Calculated properties

compound, space group, functional, result
Cu3HfS4, #121, vdW-DF3-opt2, ΔEf -0.73 eV atom⁻¹
Bi3SbSe2Te4, #6, r2SCAN+D3(BJ), mh* (harmonic average over directions) 0.169 mₑ; maximum phonon frequency at Γ (simulation cell) 166.5 cm⁻¹; energy relative to the composition-weighted average of Sb2SeTe2 and Bi2SeTe2 in their R-3m forms 1.693 meV/atom